Computed values

amorphous gallium-zinc oxide (2:1 Ga:Zn), Ga atom (with a share of the trapped electrons; neighbours O at 1.91, 1.93 and 1.96 Å; nearest metal Zn at 2.37 Å; 2.37 Å from the defect) at an O vacancy holding one H (charge -1; as H on metal; the missing O was bonded to 2 Ga and 1 Zn; nearest metals Zn at 1.8 Å, Ga at 1.8 Å, Ga at 2.4 Å, Ga at 3.0 Å and Ga at 3.2 Å) | LAK on r2SCAN geometries (remark: such values missed their lab check; a learned potential made the glass; it may ionize in a larger cell; metals trap two of the electrons) | ⁷¹Ga quadrupolar coupling constant C_Q 17.0 MHz | asymmetry parameter η of the electric field gradient tensor 0.87
amorphous indium-gallium oxide (1:5 In:Ga), Ga atom (bonded to 4 O; 2.82 Å from the defect) at an O vacancy with two H 3.9 and 4.1 Å away (charge 0; as two H on metals; the missing O was bonded to 3 Ga; the metals nearest to the vacant site are Ga at 2.1 Å, Ga at 2.1 Å, Ga at 2.8 Å, Ga at 2.9 Å and Ga at 2.9 Å) | HSE06 on r2SCAN geometries (remark: such values missed their lab check; a learned potential made the glass; includes a lasting rearrangement of the glass) | ⁷¹Ga quadrupolar coupling constant C_Q -15.8 MHz
a-In–Ga–Zn–O with cation ratio In:Ga:Zn = 1:2:1, Ga atom (bonded to 6 O at 1.90 to 2.29 Å), defect-free, quenched sample 8 | r2SCAN meta-GGA (remark: such values missed their lab check; a learned potential made the glass) | ⁷¹Ga quadrupolar coupling constant C_Q 21.9 MHz | asymmetry parameter η of the electric field gradient tensor 0.48
InGaZnO4 quenched into the amorphous state at 3 K ps⁻¹, Ga atom (bonded to 6 O; 3.79 Å from the defect) at interstitial H (charge +1; as a hydroxyl; nearest metals In at 2.6 Å, In at 2.6 Å, In at 2.6 Å, Zn at 2.7 Å and Zn at 3.0 Å) | r2SCAN meta-GGA (remark: such values missed their lab check; a learned potential made the glass) | ⁷¹Ga quadrupolar coupling constant C_Q 15.1 MHz | asymmetry parameter η of the electric field gradient tensor 0.42
a-In–Ga–Zn–O with cation ratio In:Ga:Zn = 1:3:2, Ga atom (bonded to 5 O; 3.15 Å from the defect) at interstitial H (charge -1; as a hydroxyl; nearest metals Zn at 2.7 Å, Ga at 2.7 Å, Ga at 2.9 Å, In at 2.9 Å and Ga at 3.2 Å) | r2SCAN meta-GGA (remark: such values missed their lab check; a learned potential made the glass; metals trap two of the electrons, and in HSE06 such forms are almost never as stable as charge +1) | ⁷¹Ga quadrupolar coupling constant C_Q 12.7 MHz | asymmetry parameter η of the electric field gradient tensor 0.45
Ga2O3 with an amorphous structure, Ga atom (bonded to 5 O at 1.82 to 2.20 Å), defect-free, quenched sample 8 | r2SCAN meta-GGA (remark: such values missed their lab check; a learned potential made the glass) | ⁷¹Ga quadrupolar coupling constant C_Q -26.2 MHz | asymmetry parameter η of the electric field gradient tensor 0.58
amorphous gallium-zinc oxide (1:2 Ga:Zn), Ga atom (bonded to 4 O at 1.80 to 1.88 Å), defect-free, quenched sample 6 | HSE06 on r2SCAN geometries (remark: such values missed their lab check; a learned potential made the glass; the sign means little, as η is near 1) | ⁷¹Ga quadrupolar coupling constant C_Q -12.5 MHz
amorphous gallium-zinc oxide (5:1 Ga:Zn), Ga atom (bonded to 5 O; 3.78 Å from the defect) at an O vacancy (charge 0; the missing O was bonded to 2 Ga and 1 Zn; nearest metals Ga at 1.6 Å, Ga at 1.7 Å, Zn at 2.6 Å, Ga at 3.0 Å and Ga at 3.3 Å) | HSE06 on r2SCAN geometries (remark: such values missed their lab check; a learned potential made the glass) | ⁷¹Ga quadrupolar coupling constant C_Q 19.5 MHz